{"compound": "melt-quenched amorphous Si–Mg–Ta–O (18.7 at.% Si, 16 at.% Mg, 3.4 at.% Ta and 61.9 at.% O)", "method": "DFT (r2SCAN)", "remark": "a learned potential made the glass", "calculated band gap including tail states [eV]": 4.21}
{"compound": "melt-quenched amorphous Hf–Si–Zr–O–N (27.5 at.% Hf, 5.4 at.% Si, 2.9 at.% Zr, 50.2 at.% O and 14.1 at.% N)", "method": "r²SCAN+rVV10", "remark": "a learned potential made the glass", "volumetric mass density [g/cc]": 8.133, "Young's modulus of elasticity [GPa]": 127, "average cation coordination number": 5.75, "average distance between bonded atoms [Å]": 2.075, "ΔE_form [eV atom⁻¹]": -3.10}
{"compound": "melt-quenched amorphous GeSbS (atomic ratio Ge:Sb:S = 45:20:35)", "method": "r²SCAN with HSE06's shift", "remark": "a learned potential made the glass; this method failed a lab check: Tauc gap, between like materials", "calculated Eg (Tauc) [eV]": 0.651}
{"compound": "melt-quenched amorphous Si–Zr–O–N (34.2 at.% Si, 7 at.% Zr, 11.2 at.% O and 47.6 at.% N)", "method": "r²SCAN+rVV10", "remark": "a learned potential made the glass", "volumetric mass density [g/cc]": 3.444, "Young's modulus of elasticity [GPa]": 202, "average cation coordination number": 4.27, "average distance between bonded atoms [Å]": 1.821, "ΔE_form [eV atom⁻¹]": -1.51}